Crystal	Space group	Case	Theory	Remark	Result
4H-SiC	-	carbon on the silicon site paired with a scandium atom occupying a silicon lattice site, 4H polytype, -1 charge state, C1 symmetry	PBEsol at r2SCAN's lattice	-	mean C–C distance (defect C to 2 neighbours, 96-site cell, 1 k-point) 1.609 Å
gas-phase dipolar dissociation e⁻ + Mn(CF3)(CO)4 → Mn(CF3)(CO)3⁻ + CO⁺ + e⁻	-	-	ωB97M-V//ωB97X-D3(BJ)	not checked against measurements; the double hybrid and the other functionals disagree	thermochemical threshold Eth(0 K) 13.55 eV
monoclinic HfO2	#14	carbon atom occupying an oxygen lattice site paired with a lanthanum atom occupying a hafnium lattice site, charge 0, spin 1/2, on the O site with 4 Hf at a mean 2.20 Å, about C1 symmetry, nucleus: O with 1 C at 1.40 Å and 3 Hf at 2.21 to 2.38 Å, 1.4 Å from the atom with the most spin	r2SCAN on HSE06 geometries	in a test radical the isotropic part was over 25% off the all-electron value	¹⁷O isotropic hyperfine coupling constant -34.8 MHz; A_dip(¹⁷O) (A∥ = A_iso + 2A_dip) -30.8 MHz
amorphous Ga-Zn oxide (Ga:Zn = 1:1)	-	H atom (neighbours Ga at 1.64 Å (which has 2 O), Zn at 1.72 Å (3 O); nearest O at 2.44 and 2.52 Å) at an O vacancy holding one H (charge -1; as H on metal; the missing O was bonded to 2 Ga and 1 Zn; nearest metals Ga at 1.2 Å, Ga at 1.8 Å, Zn at 2.1 Å, Ga at 3.4 Å and Ga at 3.7 Å)	r2SCAN meta-GGA	such values missed their lab check, which had only other elements; a learned potential made the glass; metals trap two of the electrons	quadrupolar coupling C_Q(²H) 0.078 MHz; EFG asymmetry parameter η 0.27
bare β-Ga2O3(010)	-	I atom (bonded to 2 Ga of the surface) of reacted SiH2I2 (split into SiH2 (on O) and 2 × I (on Ga)), coverage 0.73 per nm²	PBEsol ΔSCF on r2SCAN+rVV10 geometries	not checked against measurements; the surface is metastable, as it has a lower form; other products may be lower	I 3d5/2 core-electron binding energy shift (ΔCEBE) relative to I bound to Si in an isolated SiH2I2 molecule -0.49 eV
wurtzite GaN with Li on 12.5% of the cation sites and Ti on 25% of the cation sites	-	stress-free, one quasi-random Ga30Ti12Li6N48 cell, uniform polarization reversal through the layered hexagonal structure	r2SCAN+rVV10	-	volume per cation site at the transition state 22.00 Å3; c/a at the transition state 1.331; computed band gap (at the transition state) 1.51 eV
exchange equilibrium [SiO2(OH)2]^2- + C6H6O3 <=> [SiO2(C6H5O3)(OH)]^2- + H2O in aqueous medium	-	ligand, in any protonation state: maltolate	DLPNO-CCSD(T)/CBS//B3LYP-D4 plus ωB97M-V/SMD solvation with no outer waters	not checked against measurements, and ωB97M-V/SMD's mean absolute error on binding constants is 9.3 log units	log10 equilibrium constant (25 °C) -1.5
surface reaction CHC_ads → C2_ads + H_ads on Ti5Si3(0001), Si/Ti termination	-	-	harmonic transition-state theory on rev-vdW-DF2	this method missed its lab check on barriers; the program warned about an electronic state	log10(kf/s⁻¹) at 200 °C 0.7; log10(kf/s⁻¹) at 300 °C 2.9; log10(kf/s⁻¹) at 400 °C 4.5